[DFT-LDA] AlF3 (Pm-3m, cubic), (001) in-plane biaxial strain of -2%: E(ε) − E(0) = 11.43 meV/atom, direction-averaged in-plane stress σ_ip (positive for tension) = -8.316 GPa
[PET-OMAD-S+D3(BJ) (machine-learned potential)] BiSbSe2Te (R3m), +2.4% biaxial strain in the (0001) plane, other dimensions held: E(ε) − E(0) = 9.753 meV/atom, direction-averaged in-plane stress σ_ip (positive for tension) = 2.255 GPa
[r2SCAN meta-GGA] Ga3SbS4 (I4/mmm), -3% biaxial strain in the (001) plane: E(ε) − E(0) = 17.34 meV/atom, direction-averaged in-plane stress σ_ip (positive for tension) = -5.075 GPa
[SevenNet-0 (machine-learned potential)] Mg10ZnPb (P-62m, hexagonal), (0001) in-plane biaxial strain of +0.75%: E(ε) − E(0) = 0.293 meV/atom, direction-averaged in-plane stress σ_ip (positive for tension) = 0.282 GPa